Crystal & Space group & System & Functional & Result \\
\hline
BaCaRh2Ge2 & P4mm & neutral Rh-on-Ge antisite (site 1 of 2), 24-atom cell & optB88-vdW & density of states within about 0.4 eV of the Fermi level 0.561 states/eV per atom \\
intermetallic Au$_{4}$In$_{5}$Sn$_{3}$ & I$\bar{4}$2m & - & revTPSS & density of states within about 0.4 eV of the Fermi level 0.357 states/eV per atom \\
In$_{5}$N$_{4}$P & Cm & - & PBEsol & density of states within about 0.4 eV of the Fermi level 0.083 states/eV per atom \\
Ba2Pd4Sn3Bi & P-4m2 & Mg substituting for Sn (4-fold site), 1 in 9 & rev-vdW-DF2 & density of states within about 0.4 eV of the Fermi level 0.531 states/eV per atom \\
intermetallic IrRh$_{6}$Co$_{7}$ & P3m1 & $\mathrm{Ru_{Co}}$ center (site 4 of 7), 14.3% Ru substitution & r²SCAN & density of states within about 0.4 eV of the Fermi level 1.061 states/eV per atom; spin polarisation near the Fermi level -12.77 %; net spin moment of the cell 15.56 μB; largest spin moment on one atom 2.183 μB \\
intermetallic Rh$_{8}$Al & I4/mmm & neutral $\mathrm{V_{Rh}}$ center (next to 1 Al and 11 Rh), 27 atoms/cell & r²SCAN & density of states within about 0.4 eV of the Fermi level 1.373 states/eV per atom \\
intermetallic Y$_{2}$PtGa$_{8}$ & P4/mmm & - & SG4 & density of states within about 0.4 eV of the Fermi level 0.359 states/eV per atom \\
Ti3Nb2Al2C3 & R-3m & neutral C vacancy (next to 3 Nb and 3 Ti), 40-atom cell & rMS-RPBEl & density of states within about 0.4 eV of the Fermi level 0.396 states/eV per atom \\
yttrium copper silicide YCu$_{2}$Si$_{2}$ & Fmmm & - & vdW-DF3-opt2 & density of states within about 0.4 eV of the Fermi level 0.228 states/eV per atom \\
intermetallic Hf$_{3}$Ti$_{2}$Pt$_{3}$ & P6$_{3}$/mcm & - & LDA & density of states within about 0.4 eV of the Fermi level 0.970 states/eV per atom \\
intermetallic ErAuCu$_{4}$ & F$\bar{4}$3m & $\mathrm{Lu_{Er}}$ center, substitution level 1/4 & PBEsol & density of states within about 0.4 eV of the Fermi level 1.014 states/eV per atom; spin polarisation near the Fermi level -53.24 %; net spin moment of the cell 7.489 μB; largest spin moment on one atom 2.604 μB \\
Ba2AgZn4Ge3 & P-4m2 & neutral Zn vacancy (site 1 of 3), 40-atom cell & rev-vdW-DF2 & density of states within about 0.4 eV of the Fermi level 0.383 states/eV per atom \\
ordered Zr$_{0.5}$Ti$_{0.5}$Se$_{2}$ & P2/m & - & vdW-DF-cx & density of states within about 0.4 eV of the Fermi level 0.289 states/eV per atom \\
Ti2Ni & Cmcm & - & LDA & density of states within about 0.4 eV of the Fermi level 1.140 states/eV per atom \\
magnesium palladium antimonide MgPd$_{4}$Sb & C2/m & neutral $\mathrm{Pd_{Mg}}$ center, 36 atoms/cell & BEEF-vdW & density of states within about 0.4 eV of the Fermi level 0.411 states/eV per atom \\
intermetallic ScTaCr$_{4}$ & F$\bar{4}$3m & - & TPSS & density of states within about 0.4 eV of the Fermi level 0.686 states/eV per atom \\